Formula  Symmetry  Method  V/N [Å³ per atom]
calcium magnesium nitride  P-3m1  r2SCAN  13